Computed values

compound & symmetry & theory & result \\
\hline
CuRhBr4 & P2/m & r2SCAN+rVV10 & magnetization M 0.00 Bohr magnetons per atom \\
α-bismuth(I) iodide & C2/m, No. 12 & r2SCAN+D4 & CBM effective mass 0.24 m0 \\
Li4Rh7P6 & Im-3m & a learned potential, Reuss's bound at 300 K, on a structure that the potential relaxed and DFT didn't & MLIP-predicted bulk modulus (Reuss average) at 300 K 159.5 GPa \\
Y5AlSn2 & Cmcm & r2SCAN & formation energy -0.70 eV per atom \\